DFT results

* Al3Ti9CN2 (P-3m1, #164): mTASK electronic density of states near the Fermi level (within about 0.4 eV) 0.750 states/eV per atom
* Zn3MgCa2 (P6_3/mmc, #194): r2SCAN+D3(BJ)-ATM electronic density of states near the Fermi level (within about 0.4 eV) 0.501 states/eV per atom